[LDA] monoclinic NiIrCl6 (space group C2): net moment = 0.13 μB/atom
[PBE] monoclinic Hg2ZnTe3 (space group C2), uniaxial [100] strain of +0.5%: energy relative to the unstrained cell = 0.073 meV/atom, uniaxial stress, positive in tension = 0.145 GPa
[r²SCAN] trigonal HfTa2O6 (space group P-3m1), lattice fixed to that of HfZr2O6: density of states within about 0.2 eV of the Fermi level = 0.412 states/eV per atom
[revPBE] tetragonal SrAg2Al2 (space group I4/mmm): lowest optical phonon at the zone centre (negative if imaginary) = 36.79 cm⁻¹
[PBE] trigonal Cr2WMoN4 (space group P3m1) (remark: doubtful): density of states within about 0.4 eV of the Fermi level = 0.603 states/eV per atom
[HSE06] monoclinic ordered Sc0.75Ga0.25N (space group C2/c): theoretical band gap = 1.82 eV
[rVV10] hexagonal WMoSe2Te2 (space group P-6m2): energy of formation = -0.29 eV/atom
[HSE06@PBE] Ge2PtS3Se3, atomically thin sheet, ε_biax = +0.5% in plane (remark: doubtful): ionization energy = 6.02 eV
[PBE] orthorhombic Na3VAs2Cl2 (space group Fmm2), under 1 GPa pressure: density = 2.937 g/cm³, mean distance to the nearest neighbour = 2.460 Å, shortest distance from V to its first shell of neighbours = 2.266 Å, longest distance from V to its first shell of neighbours = 2.290 Å, change in volume = -18.67 %
[PBE+rVV10L] monoclinic Cd2WMoO8 (space group P2), [001] axis strained by +2.4%, remaining dimensions unchanged: energy relative to the unstrained cell = 4.462 meV/atom, uniaxial stress, positive in tension = 4.885 GPa
[r²SCAN] BaCaW2O8 (space group I-4), at 15 GPa: volume = 12.9 Å³/atom
[PBE+D3(BJ)] monoclinic Bi6S2Se3Te4 (space group Cm): mean distance from the Bi site to its 6 nearest neighbours = 3.012 Å
[PBE] monoclinic Sr2HfSnO6 (space group C2/m): mean distance from the Hf site to its 6 nearest neighbours = 2.080 Å
[RPBE] orthorhombic CdZn3SeTe3 (space group Pmm2): transverse speed of sound in a polycrystal = 1.895 km/s, elastic Debye temperature = 198.7 K
[PET-OMAD-S (machine-learned potential)] Ti3CN2 (space group Immm), -0.8% biaxial strain in the (001) plane: volume = 9.4 Å³/atom
[SevenNet-0 (machine-learned potential)] rhombohedral LiAgTaNbO6 (space group R3): volume = 12.0 Å³/atom
[PET-MAD-S 1.6+D3(BJ) (machine-learned potential)] trigonal ordered AlSe0.5S0.5 (space group P3m1): lowest optical phonon at the zone centre (negative if imaginary) = 22.20 cm⁻¹
[PET-OMAD-S (machine-learned potential)] orthorhombic ordered Sn0.25Ge0.75O2 (space group Immm): volume = 10.1 Å³/atom
[PET-OMAD-S (machine-learned potential)] GST124, atomically thin sheet, +1% in-plane uniaxial strain perpendicular to the shortest lattice vector: energy relative to the unstrained cell = 0.361 meV/atom, uniaxial stress, positive in tension = 0.538 N/m
[LDA] trigonal Li2TaOF5 (space group P3_1): theoretical band gap = 4.58 eV
[PBE] Ga3In2PAs4 (space group R3m): energy of formation = -0.27 eV/atom
[r²SCAN] In3P2As (space group Imm2): lattice constant a = 4.223 Å, lattice constant b = 12.67 Å, lattice constant c = 5.971 Å, density = 5.004 g/cm³, mean distance to the nearest neighbour = 2.570 Å
[rev-vdW-DF2] δ-niobium nitride: mean Fermi velocity = 8.538 10⁵ m/s
[PBE] tetragonal hafnium diselenide (space group P4_2/nmc), under 1.5 GPa pressure (remark: doubtful: the gap is so narrow that the bands may be crossed or inverted): theoretical band gap = 0.10 eV; vs experiment: HfSe2 (1T) at ambient pressure: band gap = 1.1 eV (indirect)